Simulation summary

* Sc6O in P-31m, no. 162, (0001) slab: r2SCAN+rVV10 surface energy σ 1.50 J/m^2
* TbAl4 in Imma, no. 74, (011) slab: r2SCAN surface energy σ 1.19 J/m^2
* HfZnAl in Cmmm, no. 65, (001) slab: r2SCAN surface energy σ 1.82 J/m^2
* Sc8Sb4S3 in C2/m, no. 12, (001) slab: r2SCAN surface energy σ 0.48 J/m^2
* chalcocyanite (cupric sulfate), (101) slab: r2SCAN surface energy σ 0.58 J/m^2
* Mg4PdGa in I422, no. 97, (312) slab: r2SCAN surface energy σ 0.95 J/m^2
* elemental tantalum in Im-3m, no. 229, (110) slab: r2SCAN surface energy σ 2.57 J/m^2 [lab value: Ta (Im-3m): mean surface energy = 2.5 J/m² (solid at melting point)]
* magnesium hafnate in R3c, no. 161, (02-21) slab: r2SCAN+rVV10 surface energy σ 2.21 J/m^2
* Li6Nb2O7 in P-1, no. 2, (1-20) slab: r2SCAN surface energy σ 0.87 J/m^2
* Ti2Si3 in Pmmn, no. 59, (113) slab: r2SCAN surface energy σ 1.73 J/m^2
* cochromite (cobalt(II) chromite), (111) slab: r2SCAN+U surface energy σ 2.15 J/m^2
* CsCl-type LuAu, (110) slab: r2SCAN surface energy σ 1.18 J/m^2